| compound | space group | system | theory | result |
|---|---|---|---|---|
| TiMoPt2Al4 intermetallic | Pmmm, No. 47 | - | BEEF-vdW | calculated energy band gap 0.00 eV |
| potassium lithium magnesium telluride (KLiMgTe2) | I-4m2, No. 119 | - | WC | volume 30.2 Å³/atom |
| chalcopyrite AgGaS2 | I-42d | -1.5% biaxial strain in the (001) plane | MS0 | strain energy 2.091 meV/atom; avg. in-plane stress (+ = tension) -0.916 GPa |
| Sc3HfZr2Ni6 intermetallic | C2/m, No. 12 | -1% biaxial strain in the (001) plane | DFT (r2SCAN) | unit-cell parameter a 8.943 Å; cell length b 6.235 Å; unit-cell edge length c 7.175 Å; theoretical density 7.446 g/cm^3; mean nearest-neighbor separation 2.662 Å; shortest Hf–X distance (X in the first shell) 2.664 Å |